* amorphous mixed oxide of indium, gallium and zinc in the atomic proportions 3:2:1, O atom (bonded to 3 In and 1 Ga at 1.86 to 2.38 Å), defect-free, quenched sample 5: r2SCAN with semicore states (remark: such values missed their lab check; a learned potential made the glass) electric quadrupole coupling constant C_Q of the O-17 nucleus 3.65 MHz
* amorphous In-Zn oxide (In:Zn = 1:3), O atom (bonded to 2 In and 2 Zn; 2.65 Å from the defect) at an O vacancy (charge 0; the missing O was bonded to 2 In and 2 Zn; nearest metals In at 1.5 Å, In at 2.0 Å, Zn at 2.5 Å, Zn at 2.9 Å and Zn at 3.0 Å): LAK on r2SCAN geometries (remark: such values missed their lab check; a learned potential made the glass; includes a lasting rearrangement of the glass) electric quadrupole coupling constant C_Q of the O-17 nucleus 2.11 MHz
* a-GaZnO (Ga:Zn = 1:2), O atom (bonded to 2 Ga and 1 Zn at 1.85 to 2.04 Å), defect-free, quenched sample 4: LAK on r2SCAN geometries (remark: such values missed their lab check; a learned potential made the glass) electric quadrupole coupling constant C_Q of the O-17 nucleus 4.64 MHz
* amorphous In-Ga-Zn oxide (In:Ga:Zn = 4:1:1), O atom (bonded to 2 In and 1 Ga; 2.30 Å from the defect) at interstitial H (charge +1; as a hydroxyl; nearest metals Ga at 2.3 Å, Ga at 2.6 Å, In at 2.7 Å, Zn at 3.2 Å and In at 3.2 Å): r²SCAN (remark: such values missed their lab check; a learned potential made the glass) electric quadrupole coupling constant C_Q of the O-17 nucleus 5.03 MHz, quadrupole asymmetry parameter η 0.27
* a-InGaO (In:Ga = 2:1), O atom (bonded to 1 In and 2 Ga; 2.78 Å from the defect) at an O vacancy (charge +2; the missing O was bonded to 3 Ga; nearest metals Ga at 2.2 Å, Ga at 2.5 Å, Ga at 2.6 Å, Ga at 2.8 Å and Ga at 3.1 Å): HSE06 on r2SCAN geometries (remark: such values missed their lab check; a learned potential made the glass; the structure isn't a minimum in HSE06) electric quadrupole coupling constant C_Q of the O-17 nucleus 6.44 MHz
* amorphous mixed oxide of indium, gallium and zinc in the atomic proportions 2:1:1, O atom (bonded to 1 In, 1 Ga and 1 Zn; 3.95 Å from the defect) at an O vacancy holding one H (charge -1; as H on metal; the missing O was bonded to 1 Ga and 2 Zn; nearest metals Zn at 1.6 Å, Ga at 1.6 Å, Zn at 2.6 Å, Zn at 2.7 Å and Zn at 3.4 Å): HSE06 on r2SCAN geometries (remark: such values missed their lab check; a learned potential made the glass; it may ionize in a larger cell; metals trap two of the electrons, and in HSE06 such forms are almost never as stable as charge +1) electric quadrupole coupling constant C_Q of the O-17 nucleus 5.30 MHz
* a-InZnO (In:Zn = 5:1), O atom (bonded to 3 In at 2.00 to 2.12 Å), defect-free, quenched sample 5: r2SCAN with semicore states (remark: such values missed their lab check; a learned potential made the glass) electric quadrupole coupling constant C_Q of the O-17 nucleus 5.32 MHz
* a-GaZnO (Ga:Zn = 2:1), O atom (bonded to 1 Ga and 3 Zn; 3.76 Å from the defect) at interstitial H (charge -1; as H on metal; nearest metals Ga at 1.5 Å, Ga at 3.3 Å, Zn at 3.3 Å, Ga at 3.3 Å and Ga at 3.4 Å): r²SCAN (remark: such values missed their lab check; a learned potential made the glass; usually not the lowest form at this charge; includes a lasting rearrangement of the glass) electric quadrupole coupling constant C_Q of the O-17 nucleus -2.02 MHz, quadrupole asymmetry parameter η 0.58
* a-InZnO (In:Zn = 2:1), O atom (bonded to 2 In and 2 Zn; 2.97 Å from the defect) at interstitial H (charge -1; as H on metal; nearest metals Zn at 1.6 Å, Zn at 1.7 Å, In at 2.9 Å, In at 3.3 Å and Zn at 3.6 Å): LAK on r2SCAN geometries (remark: such values missed their lab check; a learned potential made the glass; usually not the lowest form at this charge; includes a lasting rearrangement of the glass) electric quadrupole coupling constant C_Q of the O-17 nucleus 1.49 MHz
* amorphous mixed oxide of indium, gallium and zinc in the atomic proportions 1:4:1, O atom (bonded to 2 In, 1 Ga and 1 Zn at 1.83 to 2.28 Å), defect-free, quenched sample 7: LAK on r2SCAN geometries (remark: such values missed their lab check; a learned potential made the glass) electric quadrupole coupling constant C_Q of the O-17 nucleus -3.12 MHz
* a-InZnO (In:Zn = 1:2), O atom (bonded to 1 In and 3 Zn; 2.54 Å from the defect) at an O vacancy holding one H (charge -1; as H on metal; the missing O was bonded to 4 Zn; nearest metals Zn at 1.6 Å, Zn at 1.6 Å, Zn at 1.8 Å, Zn at 2.1 Å and Zn at 3.3 Å): LAK on r2SCAN geometries (remark: such values missed their lab check; a learned potential made the glass; it may ionize in a larger cell; metals trap two of the electrons, and in HSE06 such forms are almost never as stable as charge +1) electric quadrupole coupling constant C_Q of the O-17 nucleus 1.97 MHz
* a-GaZnO (Ga:Zn = 5:1), O atom (bonded to 3 Ga; 3.97 Å from the defect) at two interstitial H from a split H2 (charge 0; as one H on metal and a hydroxyl; the metals nearest to either H are Ga at 1.6 Å, Ga at 2.4 Å, Ga at 2.5 Å, Zn at 2.8 Å and Ga at 3.0 Å): LAK on r2SCAN geometries (remark: such values missed their lab check; a learned potential made the glass) electric quadrupole coupling constant C_Q of the O-17 nucleus 4.77 MHz
* a-GaZnO (Ga:Zn = 1:5), O atom (bonded to 1 Ga and 3 Zn; 2.63 Å from the defect) at an O vacancy with one H 2.1 Å away (charge -1; as H on metal; the missing O was bonded to 1 Ga and 2 Zn; the metals nearest to the vacant site are Ga at 1.4 Å, Zn at 1.7 Å, Zn at 1.7 Å, Zn at 2.9 Å and Ga at 3.2 Å): LAK on r2SCAN geometries (remark: such values missed their lab check; a learned potential made the glass; metals trap two of the electrons, and in HSE06 such forms are almost never as stable as charge +1) electric quadrupole coupling constant C_Q of the O-17 nucleus -3.47 MHz
* Ga₂O₃ with an amorphous structure, O atom (bonded to 3 Ga; 3.24 Å from the defect) at an O vacancy holding two H (charge +2; as one H on metal and a hydroxyl; the missing O was bonded to 3 Ga; nearest metals Ga at 1.8 Å, Ga at 1.8 Å, Ga at 2.3 Å, Ga at 2.9 Å and Ga at 3.3 Å): LAK on r2SCAN geometries (remark: such values missed their lab check; a learned potential made the glass) electric quadrupole coupling constant C_Q of the O-17 nucleus 6.90 MHz
* a-InZnO (In:Zn = 1:1), O atom (bonded to 2 In and 1 Zn; 3.00 Å from the defect) at an O vacancy holding one H (charge +1; as H on metal; the missing O was bonded to 1 In and 3 Zn; nearest metals In at 1.8 Å, Zn at 2.1 Å, Zn at 2.3 Å, Zn at 3.1 Å and Zn at 3.3 Å): HSE06 on r2SCAN geometries (remark: such values missed their lab check; a learned potential made the glass; includes a lasting rearrangement of the glass) electric quadrupole coupling constant C_Q of the O-17 nucleus 5.47 MHz
* a-InGaO (In:Ga = 1:2), O atom (bonded to 1 In and 2 Ga; 2.37 Å from the defect) at interstitial H (charge -1; as a hydroxyl; nearest metals Ga at 2.4 Å, Ga at 2.4 Å, Ga at 2.5 Å, In at 2.6 Å and Ga at 3.1 Å): r²SCAN (remark: such values missed their lab check; a learned potential made the glass; metals trap two of the electrons, and in HSE06 such forms are almost never as stable as charge +1; includes a lasting rearrangement of the glass) electric quadrupole coupling constant C_Q of the O-17 nucleus 5.26 MHz, quadrupole asymmetry parameter η 0.19